Simulation summary

Within r²SCAN+rVV10, tetragonal ordered MgSe0.75S0.25 (I-42m) is found to have a bulk modulus of 53 GPa.
tetragonal NaCaMgCo2Ge2 (P4/nmm) was studied in GGA-PBEsol, where its bulk modulus equals 30 GPa.
Within r²SCAN, titanite-type NaTiO(PO4) is found to have a bulk modulus of 97 GPa.
Within r²SCAN, orthorhombic MgBeHfS4 (Pnma) is found to have a bulk modulus of 85 GPa.
Within r²SCAN, La6Pd7Se3 (P4/mmm) is found to have a bulk modulus of 83 GPa.
cubic Ru3Ga2Sb5 (I-43m) was studied in r²SCAN+rVV10, where its bulk modulus equals 137 GPa.
Within r²SCAN, CsNa2SrPd6B2 (P6/mmm) is found to have a bulk modulus of 61 GPa.
Within r²SCAN, hexagonal NiPdGe (P-62m) is found to have a bulk modulus of 180 GPa.
Experimentally, SnTe (cubic, Fm-3m) has a bulk modulus of 43.5 GPa (300 K). SnTe (R3m) was studied in r²SCAN+rVV10, where its bulk modulus equals 37 GPa.
Within r²SCAN, rhombohedral tribarium diarsenate (R-3m) is found to have a bulk modulus of 78 GPa.
Within GGA-PBEsol, monoclinic Sc2ZrTe4 (P2_1/m) is found to have a bulk modulus of 52 GPa.
tetragonal lithium selenoindate (I4_1/amd) was studied in r²SCAN, where its bulk modulus equals 43 GPa.
cubic CoNiBeSi (F-43m) was studied in r²SCAN, where its bulk modulus equals 219 GPa.
Within GGA-PBEsol, In12Sn5Te12 (I-43m) is found to have a bulk modulus of 26 GPa.
Within r²SCAN+U, rhombohedral ZnNiPt3O8 (R-3m) is found to have a bulk modulus of 104 GPa.
BeGa2SbAsTe (P3m1) was studied in r²SCAN+rVV10, where its bulk modulus equals 62 GPa.